{"compound": "bare W(110)", "system": "reaction [S]* + Hf(OiPr)4 → OiPr* + [S]Hf(OiPr)3* (Hf(OiPr)4 = tetraisopropoxohafnium) at a full inhibitor layer of butanethiol (bound by BuSH → C4H9* + S* + ½ H2; 2.7 per nm²), 1.48 nm² cell", "method": "r2SCAN+rVV10", "remark": "an unconfirmed saddle", "reacting Hf-S distance at the transition state [Å]": 3.63, "reacting Hf-O distance at the transition state [Å]": 2.09, "reacting O-W distance at the transition state [Å]": 2.84}